With PBEsol, we obtain for neutral O at an interstitial site in zinc-blende GaP (F-43m) (cell size N_atoms = 32) a maximum host-atom displacement of 0.467 Å.